Computed values

| compound | space group | system | method | remark | result |
|---|---|---|---|---|---|
| perovskite BaZrO3 with 1 Mg for Zr and 1 W for Zr in 8 formula units | - | lowest arrangement found, stress-free, space group C2/m, pseudocubic axes a ≤ b ≤ c, single domain at 0 K and fixed strain | DFT (LDA) | not checked against measurements | permittivity between fields of ±1 MV/cm (along b) 68.5; polarization induced by 1 MV/cm (along b) 5.98 μC/cm²; energy density stored at 1 MV/cm (along b) 2.91 J/cm³ |
| gaseous Mo(PH2)Cl3 | - | - | ωB97M-V//ωB97X-D3(BJ) | - | ground-state spin multiplicity 3 |
| wurtzite gallium(III) nitride | P63mc, hexagonal | H interstitial defect adjacent to a N interstitial, M_tot = 1 μ_B at q = +1, M_tot = 0 μ_B at q = 0 | DFT-r2SCAN | - | mass-weighted displacement ΔQ between the charge states (+1/0) 2.29 amu^½ Å; largest displacement of an atom between the charge states (+1/0) 0.30 Å |
| CH3CH(CH3)NC(CH2)NCH(CH2)CH2* dissociation to CH3C(CH3)NC(CH2)NCH(CH2)CH2* and H* on NiSi(010) with mixed Ni/Si termination (indexed with b < a < c) | - | - | harmonic transition-state theory on r2SCAN+rVV10//rev-vdW-DF2 | the same calculation in rev-vdW-DF2 missed its lab check on barriers | log10 of the forward rate constant in s⁻¹ (200 °C) 3.7; log10 of the forward rate constant in s⁻¹ (300 °C) 5.5; log10 of the forward rate constant in s⁻¹ (400 °C) 6.7; log10 of the backward rate constant in s⁻¹ (300 °C, per site at unit coverages) 6.2 |